First-principles data

Q: What does HSE give for the V$_\text{N}$ defect in β-trisilicon tetranitride (charge +2, spin 1/2, on the N site with 3 Si at a mean 1.73 Å, about Cs symmetry, nucleus: N with 3 Si at 1.68 to 1.76 Å, 1.68 Å from the atom with the most spin, mean of 4 alike) (remark: this charge is never the stable one)?
A: The ¹⁴N Fermi contact hyperfine constant is 4.46 MHz, the dipolar hyperfine coupling T of ¹⁴N (A∥ = A$_{iso}$ + 2T) is 1.20 MHz, the ¹⁴N nuclear quadrupole coupling constant is -2.19 MHz, the nuclear quadrupole coupling asymmetry η is 0.26, the site spin magnetisation (Voronoi-cell integration) is 0.022 electrons and the spin-up minus spin-down s occupation in the atom's PAW sphere is 0.002 electrons.